Calculated properties

Q: What does DFT (r2SCAN) give for BeCaSi in P63/mmc, no. 194?
A: The rise of the highest Raman-active line for 1% of linear compression is 19.6 cm⁻¹.